First-principles data

ZrTiCo2Sb2 (P-4m2, No. 115) by DFT-PBEsol => electron effective mass 1.87 electron masses
Na2GeS3 (Cmc21, No. 36) by rSCAN (remark: doubtful) => electron effective mass 0.52 electron masses